First-principles data

Calculations on Pd incorporated on the Cu sublattice (Pd(Cu)) (next to 5 In and 9 Ni) in Ni₅Cu₃In₄ (#156) (1-in-9 replacement) with HSE06 hybrid DFT yield a substitution energy of -0.77 eV. Calculations on a neutral La self-interstitial (Laᵢ) in La₉In₃N₂ (#164) (28 atoms per supercell, pure elements as reference) with DFT (PBEsol) yield a formation enthalpy of 2.53 eV. With SG4, we obtain for Ti₃MoNi₂(110) (#123) (d_slab = 4.4 Å) a work function φ of 4.13 eV. Calculations on a neutral Bi-on-Pt antisite (Bi(Pt)) (11-fold site) in Pt₅SiBi (#123) (28-atom simulation cell) with HSE06 hybrid DFT yield a D(E) averaged from about 0.4 eV below to about 0.4 eV above EF of 0.343 states/eV per atom. Calculations on Al₄SeS₅ (#8) with HSE06+D3(BJ) yield a ΔHf of -1.26 eV/atom. With DFT-LDA, we obtain for tetragonal silver tantalate(100) (d_slab = 11.0 Å) an IP of 6.57 eV. With HSE06 hybrid DFT, we obtain for Zr2Ti4NbN7 (Immm) a D(E) averaged from about 0.4 eV below to about 0.4 eV above EF of 0.326 states/eV per atom. Calculations on a neutral vacancy on the Nb sublattice (V(Nb)) in NbIrCo₄ (#216) (24-atom simulation cell) with r2SCAN+rVV10 yield a D(E) averaged from about 0.4 eV below to about 0.4 eV above EF of 0.923 states/eV per atom, a degree of spin polarisation around EF of -49.42 %, a total magnetic moment per cell of 30.72 Bohr magnetons and a largest single-site spin moment (m_max) of 1.989 Bohr magnetons. Calculations on a neutral Ni-on-Al antisite (Ni(Al)) (13-fold site) in NiAl₄ (#139) (45-atom simulation cell) with HSE06 hybrid DFT yield a D(E) averaged from about 0.4 eV below to about 0.4 eV above EF of 0.310 states/eV per atom. With r2SCAN meta-GGA, we obtain for Ga substituting for Si (site 3 of 3) in Y2Ir3Si5 (C2/c) (1 in 20) a D(E) averaged from about 0.4 eV below to about 0.4 eV above EF of 0.341 states/eV per atom. Calculations on full-Heusler Ba₂AuSb(110) (d_slab = 14.3 Å) with PBEsol+D3 yield an electron affinity χ of 2.70 eV. Calculations on Pb₃SnSe₂Te₂(010) (#8) (d_slab = 4.4 Å) with HSE06 hybrid DFT yield an IP of 4.98 eV. Calculations on Br incorporated on the Te sublattice (Br(Te)) (site 6 of 7) in CdHg₆Te₇ (#8) (1-in-21 replacement) with r2SCAN+SOC (remark: doubtful: it includes the strain energy of another functional's geometry) yield a substitution energy of -0.06 eV. With HSE06 hybrid DFT, we obtain for BaPdAg₂In₄ (#166) a D(E) averaged from about 0.4 eV below to about 0.4 eV above EF of 0.353 states/eV per atom. With HSE06 hybrid DFT, we obtain for a neutral Mo vacancy (next to 2 Mo, 2 Nb and 4 Ti) in Ti2NbMo5 (I4/mmm) (32-atom cell, from the pure elements) (remark: doubtful: it includes the strain energy of another functional's geometry) a formation enthalpy of 2.87 eV. Calculations on the (110) surface of Heusler TiPd2Al (Fm-3m) (10.9 Å film) with HSE06 hybrid DFT yield a work function φ of 4.21 eV. With r2SCAN+D3(BJ)-ATM, we obtain for CaCuSn (#129) a volume of 22.8 Å^3/atom. With MS-B86bl, we obtain for TiAl3 (C2/m) a D(E) averaged from about 0.4 eV below to about 0.4 eV above EF of 0.509 states/eV per atom. With r2SCAN meta-GGA, we obtain for Hf₂RhAu₃(110) (#99) (d_slab = 4.9 Å) (remark: doubtful) a D(E) averaged from about 0.2 eV below to about 0.2 eV above EF of 0.610 states/eV per atom. Calculations on HfNiSi₃(100) (#65) (d_slab = 7.7 Å) with r2SCAN meta-GGA yield a γ_surf of 1.47 J/m^2. Calculations on orthorhombic lanthanum titanium trioxide with optPBE-vdW (remark: doubtful: it includes the strain energy of another functional's geometry) yield a ΔHf of -3.49 eV/atom. With MS-PBEl, we obtain for a neutral Ag-on-Al antisite (Ag(Al)) (next to 3 Ag and 9 Al) in Ag₃Al₅ (#10) (32-atom simulation cell) a D(E) averaged from about 0.4 eV below to about 0.4 eV above EF of 0.309 states/eV per atom. Calculations on Mg₂ZnSi(010) (#38) (d_slab = 7.8 Å) with HISS yield a D(E) averaged from about 0.2 eV below to about 0.2 eV above EF of 0.369 states/eV per atom. Calculations on Hf substituting for Ti (site 1 of 2) in SrTi4O8 (R-3m) (1 in 8) with r2SCAN+rVV10 yield a substitution energy of -0.35 eV. Calculations on neutral C at an interstitial site (Cᵢ) in ScAg₃Al₂ (#194) (36-atom simulation cell) with r2SCAN meta-GGA yield a D(E) averaged from about 0.4 eV below to about 0.4 eV above EF of 0.356 states/eV per atom. Calculations on neutral O at an interstitial site (Oᵢ) in PtAu₂Cu₃ (#12) (36-atom simulation cell) with HSE06 hybrid DFT yield a D(E) averaged from about 0.4 eV below to about 0.4 eV above EF of 0.223 states/eV per atom. With DFT (PBEsol), we obtain for a slab model of the (100) surface of Ta₇Mo (parent-cubic {110} orientation, with a thickness of about 9 Å) a D(E) averaged from about 0.2 eV below to about 0.2 eV above EF of 1.105 states/eV per atom. Calculations on a (001) film of ThC (about 8 Å thick) with HSE06 hybrid DFT yield a D(E) averaged from about 0.2 eV below to about 0.2 eV above EF of 0.210 states/eV per atom. With DFT (PBEsol), we obtain for N incorporated on the O sublattice (N(O)) in CuSO₄ (copper sulfate) (#112) (1-in-16 replacement) an average nearest-neighbor distance at the doped site of 1.632 Å and a ΔV/V (per-atom volumes) of -0.530 %. Calculations on a sheet of Ge3As2P (C2/m) (2 layers) with r2SCAN+D3(BJ) yield a calculated lowest direct band-gap energy E_dir of 1.351 eV. Calculations on Hf substituting for Zn in spinel ZnGa2O4 (Fd-3m) (1 in 8) with HSE06 hybrid DFT yield a calculated max. energy gap near EF of 3.844 eV and a calculated occupied-unoccupied gap of 0.000 eV. With DFT (PBEsol), we obtain for Cs₂ThI₆ (#225) (remark: without LO-TO splitting) a maximum zone-center phonon frequency (no LO-TO splitting) of 151 cm-1.